Computed values

[DFT-r2SCAN] TiMoAl2 (Imm2), (010) surface, 8.4 Å film: near-Fermi-level density of states (DOS, window half-width ≈ 0.2 eV) = 0.672 states/eV per atom
[r2SCAN+D3(BJ)] TaWMoSe6 (Cm), sheet, 2 layers: near-Fermi-level density of states (DOS, window half-width ≈ 0.2 eV) = 0.404 states/eV per atom
[DFT-HSE06] Ti4TaRu (C2/m), (110) surface, 11.6 Å film: near-Fermi-level density of states (DOS, window half-width ≈ 0.2 eV) = 0.666 states/eV per atom
[vdW-DF-cx] cubic LaPt (Fm-3m), (110)-oriented surface, 12.6 Å thick film: near-Fermi-level density of states (DOS, window half-width ≈ 0.2 eV) = 0.577 states/eV per atom
[DFT-r2SCAN] monoclinic Ba2AgIn2 (C2/m), (010)-oriented surface, 10.4 Å thick film: near-Fermi-level density of states (DOS, window half-width ≈ 0.2 eV) = 0.681 states/eV per atom
[DFT-r2SCAN] cubic TiRuRhAl (F-43m), (110)-oriented surface, 4.3 Å thick film: near-Fermi-level density of states (DOS, window half-width ≈ 0.2 eV) = 0.640 states/eV per atom
[HISS] orthorhombic Y2ScRh3 (Cmmm), (010)-oriented surface, 14.1 Å thick film (remark: doubtful): near-Fermi-level density of states (DOS, window half-width ≈ 0.2 eV) = 0.474 states/eV per atom
[DFT-HSE06] tetragonal MgTi2Nb (P4/mmm), (110)-oriented surface, 9.3 Å thick film: near-Fermi-level density of states (DOS, window half-width ≈ 0.2 eV) = 0.956 states/eV per atom
[PBEsol+U+SOC] GdPdSb, (10-10) thin film, film thickness ~8 Å: near-Fermi-level density of states (DOS, window half-width ≈ 0.2 eV) = 0.302 states/eV per atom, maximum local spin moment = 6.888 μB, maximum on-site orbital magnetic moment (absolute value) = 0.006 μB
[DFT-PBEsol] tetragonal LaAu2Ag2 (I4/mmm), (101)-oriented surface, 11.5 Å thick film: near-Fermi-level density of states (DOS, window half-width ≈ 0.2 eV) = 0.471 states/eV per atom
[DFT-r2SCAN] orthorhombic Hf2MoZn2 (Cmmm), (100)-oriented surface, 3.6 Å thick film: near-Fermi-level density of states (DOS, window half-width ≈ 0.2 eV) = 0.981 states/eV per atom
[DFT-PBEsol] cubic IrRhZnSn (F-43m), (110)-oriented surface, 11.0 Å thick film: near-Fermi-level density of states (DOS, window half-width ≈ 0.2 eV) = 0.467 states/eV per atom
[mBEEF] hexagonal Mg3Y3Pd2Au (P-62m), (10-10)-oriented surface, 19.3 Å thick film: near-Fermi-level density of states (DOS, window half-width ≈ 0.2 eV) = 0.795 states/eV per atom
[DFT-r2SCAN] orthorhombic YCo2AlC (Cmcm): near-Fermi-level density of states (DOS, window half-width ≈ 0.2 eV) = 0.513 states/eV per atom
[DFT-r2SCAN] Sc4TiAs5, (100) thin film, ~8 Å thick ({310} of the parent cubic lattice), outermost Sc replaced by Lu: near-Fermi-level density of states (DOS, window half-width ≈ 0.2 eV) = 0.376 states/eV per atom
[DFT (LDA)] cubic CaAuBi, (110)-oriented surface, 14.5 Å thick film: near-Fermi-level density of states (DOS, window half-width ≈ 0.2 eV) = 0.129 states/eV per atom
[TASK] tetragonal Fe2PdNi2 (P4/mbm): near-Fermi-level density of states (DOS, window half-width ≈ 0.2 eV) = 0.428 states/eV per atom, electron spin polarization in an energy window around E_F = -40.44 %, maximum local spin moment = 3.278 μB
[DFT-PBEsol] trigonal Mo3MnGa2C2 (P3m1), (11-20)-oriented surface, 4.5 Å thick film: near-Fermi-level density of states (DOS, window half-width ≈ 0.2 eV) = 0.734 states/eV per atom, electron spin polarization in an energy window around E_F = -12.38 %, maximum local spin moment = 2.527 μB
[DFT-r2SCAN] trigonal AuPd2InSn2 (P-3m1), (11-20)-oriented surface, 4.6 Å thick film: near-Fermi-level density of states (DOS, window half-width ≈ 0.2 eV) = 0.406 states/eV per atom
[DFT-PBEsol] KNa2CrO4 (I-42m), (100) surface, 11.5 Å film: near-Fermi-level density of states (DOS, window half-width ≈ 0.2 eV) = 0.574 states/eV per atom, electron spin polarization in an energy window around E_F = 100 %, maximum local spin moment = 0.861 μB
[SOGGA] rhombohedral RhPt4 (R-3m): near-Fermi-level density of states (DOS, window half-width ≈ 0.2 eV) = 1.820 states/eV per atom
[DFT-r2SCAN] rhombohedral Au2AgSn4 (R-3m): near-Fermi-level density of states (DOS, window half-width ≈ 0.2 eV) = 0.386 states/eV per atom
[HISS+SOC] La2NiAl4Ge2 (I4/mmm), (100) surface, 8.5 Å film: near-Fermi-level density of states (DOS, window half-width ≈ 0.2 eV) = 0.374 states/eV per atom
[DFT-r2SCAN] hexagonal NbCu2 (P6_3/mmc), (10-10)-oriented surface, 4.2 Å thick film: near-Fermi-level density of states (DOS, window half-width ≈ 0.2 eV) = 0.622 states/eV per atom